crystal, symmetry, method, result
In3 O7 Ta1, P-1, r²SCAN, electron band mass 0.30 m_0
F3 K1 Sr1, Pnma, r2SCAN shifted to the HSE06 gap, optical absorption edge at 1 μm⁻¹ (direct transitions only) 8.51 eV; calculated E_onset − Eg 0.04 eV; optical absorption edge at 10 μm⁻¹ (direct transitions only) 9.18 eV; optical absorption coefficient for vertical transitions at a wavelength of 589 nm 0.00 per μm; η_max of an ideal 0.5 μm thick solar cell (direct transitions only) 0.0 %
Br8 Cs1 Tl3, P-3m1, r2SCAN+rVV10 shifted to the HSE06 gap, refractive index at 589 nm (E ⊥ c) 2.01; refractive index n in the crystallographic c direction at λ = 589 nm 2.11
Cr4 Pu1 Se8, R-3m, r²SCAN, net spin moment 1.23 Bohr magnetons per atom